compound  functional  average volume per atom [Å³ per atom]
1T-Sc$_{2}$CCl$_{2}$  r2SCAN+rVV10  18.0